At the G₀W₀@r2SCAN level, SrPtSi (space group No. 198) shows a hot-electron lifetime at 2 eV (G0W0) of 5.8 fs, a G₀W₀ IMFP for 2 eV electrons of 1.9 nm, a G₀W₀ IMFP for 5 eV electrons of 0.8 nm, a hot-hole lifetime at 2 eV (G0W0) of 6.0 fs and a hot-hole inelastic mean free path λh at 2 eV from one-shot GW of 1.7 nm.
At the G₀W₀@r2SCAN level, In2SbTe (space group No. 123) shows a hot-electron lifetime at 2 eV (G0W0) of 10.0 fs, a G₀W₀ IMFP for 2 eV electrons of 8.8 nm, a G₀W₀ IMFP for 5 eV electrons of 2.9 nm, a hot-hole lifetime at 2 eV (G0W0) of 6.2 fs and a hot-hole inelastic mean free path λh at 2 eV from one-shot GW of 5.1 nm.
According to G₀W₀@r2SCAN, Zr3Se4 (space group No. 65) has a hot-electron lifetime at 2 eV (G0W0) of 2.6 fs, a G₀W₀ IMFP for 2 eV electrons of 0.8 nm, a G₀W₀ IMFP for 5 eV electrons of 0.8 nm, a hot-hole lifetime at 2 eV (G0W0) of 4.2 fs and a hot-hole inelastic mean free path λh at 2 eV from one-shot GW of 2.34 nm.
According to G₀W₀@r2SCAN, LaAg8Al4 (space group I4/mmm) has a hot-electron lifetime at 2 eV (G0W0) of 14.1 fs, a G₀W₀ IMFP for 2 eV electrons of 2.3 nm, a G₀W₀ IMFP for 5 eV electrons of 1.0 nm, a hot-hole lifetime at 2 eV (G0W0) of 7.0 fs and a hot-hole inelastic mean free path λh at 2 eV from one-shot GW of 4.9 nm.
At the G₀W₀@r2SCAN level, Th4B2C5 (space group No. 12) shows a hot-electron lifetime at 2 eV (G0W0) of 7.1 fs, a G₀W₀ IMFP for 2 eV electrons of 1.9 nm, a G₀W₀ IMFP for 5 eV electrons of 0.4 nm, a hot-hole lifetime at 2 eV (G0W0) of 4.1 fs and a hot-hole inelastic mean free path λh at 2 eV from one-shot GW of 0.9 nm.
According to G₀W₀@r2SCAN, LiAg2Al (space group Fm-3m) has a hot-electron lifetime at 2 eV (G0W0) of 11.0 fs, a G₀W₀ IMFP for 2 eV electrons of 12.5 nm, a G₀W₀ IMFP for 5 eV electrons of 3.23 nm, a hot-hole lifetime at 2 eV (G0W0) of 8.5 fs and a hot-hole inelastic mean free path λh at 2 eV from one-shot GW of 9.0 nm.
At the G₀W₀@r2SCAN level, In4SnBi4 (space group No. 87) shows a hot-electron lifetime at 2 eV (G0W0) of 9.9 fs, a G₀W₀ IMFP for 2 eV electrons of 7.2 nm, a G₀W₀ IMFP for 5 eV electrons of 1.55 nm, a hot-hole lifetime at 2 eV (G0W0) of 6.4 fs and a hot-hole inelastic mean free path λh at 2 eV from one-shot GW of 4.9 nm.
According to G₀W₀@r2SCAN, CoAl4 (space group No. 65) has a hot-electron lifetime at 2 eV (G0W0) of 11.4 fs, a G₀W₀ IMFP for 2 eV electrons of 10.0 nm, a G₀W₀ IMFP for 5 eV electrons of 2.7 nm, a hot-hole lifetime at 2 eV (G0W0) of 8.5 fs and a hot-hole inelastic mean free path λh at 2 eV from one-shot GW of 2.0 nm.